First-principles data

fluorite-type CuAl2 in Fm-3m, cubic by HSE12s => density of states within about 0.4 eV of the Fermi level 0.239 states/eV per atom
intermetallic TaV5 in P-3m1, trigonal by revTPSS => density of states within about 0.4 eV of the Fermi level 1.588 states/eV per atom
LaCuHgAu in C2/m, 2 + 2 superlattice by vdW-DF3-opt2 => density of states within about 0.4 eV of the Fermi level 0.566 states/eV per atom
intermetallic MnFeAl4 in P4/mmm, tetragonal by HSE => density of states within about 0.4 eV of the Fermi level 0.074 states/eV per atom, spin polarisation near the Fermi level -78.98 %, largest spin moment on one atom 1.526 μB
intermetallic Ca4Pt4AlCd in Pmmn, orthorhombic, 2 + 2 superlattice by r²SCAN-L => density of states within about 0.4 eV of the Fermi level 0.419 states/eV per atom
intermetallic ScTi2Co in P2_1/m, monoclinic by GGA-PBEsol => density of states within about 0.4 eV of the Fermi level 1.251 states/eV per atom
intermetallic TaPt3 in P-6m2, hexagonal by r²SCAN+SOC => density of states within about 0.4 eV of the Fermi level 0.635 states/eV per atom
YLuBiO2 (yttrium lutetium bismuth oxide) in Cmmm, orthorhombic, 1 + 1 superlattice by r²SCAN => density of states within about 0.4 eV of the Fermi level 0.112 states/eV per atom
LuGe in Cmcm by N12 => density of states within about 0.4 eV of the Fermi level 0.433 states/eV per atom
C54 TiSi2 in Fddd, orthorhombic by optB86b-vdW => density of states within about 0.4 eV of the Fermi level 0.367 states/eV per atom
ordered PdAl0.5Ga0.5 in P4/mmm, tetragonal, 1 + 1 superlattice by r²SCAN => density of states within about 0.4 eV of the Fermi level 0.331 states/eV per atom, shear modulus (Hill average) 42.06 GPa, Young's modulus (Hill average) 116.2 GPa, Poisson's ratio (Hill average) 0.381, longitudinal speed of sound in a polycrystal 4.945 km/s, transverse speed of sound in a polycrystal 2.166 km/s
Ti3Nb in Pmmn by LAK => density of states within about 0.4 eV of the Fermi level 1.159 states/eV per atom
SrCu3Si (strontium copper silicide) in P4/nmm, tetragonal by r²SCAN+SOC => density of states within about 0.4 eV of the Fermi level 0.420 states/eV per atom
Hf2Zr2C2SeS in P-6m2, hexagonal, 1 + 1 superlattice by r²SCAN => density of states within about 0.4 eV of the Fermi level 0.214 states/eV per atom
orthorhombic CrB by LAK => density of states within about 0.4 eV of the Fermi level 0.601 states/eV per atom
NbMoS4 (niobium molybdenum sulfide) in R3m, rhombohedral, 2 + 2 superlattice by r²SCAN+D3(BJ) => density of states within about 0.4 eV of the Fermi level 0.357 states/eV per atom